At the DFT (r2SCAN) level, ordered Ge0.625Si0.375 (Pm, #6) (remark: without LO-TO splitting) shows an ω_max(Γ) of 411 cm^-1.
At the rev-vdW-DF2 level, PbF4 (I4/mmm) shows a minimum optical phonon frequency ω_min at the Γ point (imaginary modes negative) of 108.2 cm^-1.
According to rVV10, SrCdAsI (R-3m, #166) ((0001) plane strained biaxially by +1%) has a minimum optical phonon frequency ω_min at the Γ point (imaginary modes negative) of 26.42 cm^-1.
In experiments on ZnSiAs2 (chalcopyrite, I-42d), the band gap is 1.7 eV (300 K, direct). At the DFT (r2SCAN) level, ZnSiAs2 (zinc silicon diarsenide) (R3m, #160) shows a calculated Eg of 0.00 eV.
At the r²SCAN-L level, Mg3SeO2 (Cmc21) shows a reciprocal of the direction-averaged inverse hole effective mass of 2.013 m0.
At the DFT (PBEsol) level, YAgSSe (Cmm2, #35) (+1.5% strain applied along the [010] axis) shows a total energy per atom referenced to zero strain of 1.352 meV per atom and a uniaxial normal stress (compression negative) of 1.297 GPa.
According to MACE-MPA-0+D3(BJ) (machine-learned potential), In5P3SO2 (Pmm2, #25) has an average volume per atom of 24.3 Å³/atom.
According to HSE06+D3(BJ), Sn3S4Se2 (C2/m) has a calculated direct band gap of 1.885 eV, a Hill-averaged shear modulus GH of 25.80 GPa, an aggregate Young's modulus Y (VRH) of 64.02 GPa and a Poisson's ratio (Voigt–Reuss–Hill average) of 0.241.